Simulation summary

In6Al2N7As in #8 by PET-OMAD-S (machine-learned potential) -> lowest optical phonon frequency at Γ (imaginary shown as negative) 38.03 cm-1
fcc ruthenium metal by DFT-PBE -> elastic modulus C44 241.3 GPa, Poisson's ratio (Voigt–Reuss–Hill average) 0.249, v_L (polycrystal) 6.732 km/s, polycrystalline transverse sound velocity 3.890 km/s, Θ_D (elastic) 536.4 K; vs experiment: Ru (hcp, P63/mmc): Poisson's ratio 0.25 (298 K, annealed), longitudinal speed of sound 6534 m/s, transverse speed of sound 3740 m/s; Ru (hexagonal, P63/mmc): Debye temperature 600 K
WVN2 in Pmma by PET-OMat-S (machine-learned potential) (remark: without LO-TO splitting) -> ω_max(Γ) 632 cm-1
ordered Ge0.5Si4.5C in #8, -1.5% biaxial strain in the (010) plane by PET-OMAD-S (machine-learned potential) -> strain energy 5.123 meV/atom, avg. in-plane stress (+ = tension) -3.434 GPa
Pb6S3SeTe2 in C2/m, +1% biaxial strain in the (100) plane by DFT-PBE -> average electron effective mass 0.15 m₀
PbSnP2 in #160 by DFT (LDA) -> elastic modulus C11 74.75 GPa, elastic modulus C12 24.86 GPa, elastic modulus C13 12.00 GPa, elastic modulus C33 38.37 GPa, elastic modulus C44 -7.08 GPa
Ni2Cu3 in C2/m, -1.5% biaxial strain in the (001) plane by DFT (LDA) -> mean atomic volume 10.4 A^3/atom
ZrNiSi2 in #123 by DFT-PBEsol -> ρ_calc 6.049 g/cc, ⟨d_NN⟩ 2.694 Å, unit cell dimension a 3.902 Å, c-axis lattice parameter 3.716 Å, mean Zr-site bond distance (CN = 12) 2.716 Å